DFT results

tetragonal yttrium niobium cobalt boride (YNbCo₄B₄) (P4/mmm, #123); r²SCAN; mean interband ε2 from 800 to 2500 nm: 29
tetragonal ordered Hf₀.₇₅Zr₀.₂₅Pd₃ (P4/mmm, #123); r²SCAN; mean interband ε2 from 800 to 2500 nm: 8.5
orthorhombic Y-Pd-Ga compound Y₃Pd₂Ga₉ (Immm, #71); r²SCAN; mean interband ε2 from 800 to 2500 nm: 39
Ir2TiSn (I4/mmm); r²SCAN; mean interband ε2 from 800 to 2500 nm: 25
rhombohedral Y-Rh-Ga compound YRh₄Ga₃ (R-3m, #166); r²SCAN; mean interband ε2 from 800 to 2500 nm: 23
tetragonal Zr-Pt-Al compound ZrPtAl₅ (P4/mmm, #123); r²SCAN; mean interband ε2 from 800 to 2500 nm: 26
CaRhPN (P4/nmm); r²SCAN; mean interband ε2 from 800 to 2500 nm: 5.1
orthorhombic lanthanum platinum antimonide (La₂Pt₃Sb) (Fmmm, #69); r²SCAN; mean interband ε2 from 800 to 2500 nm: 36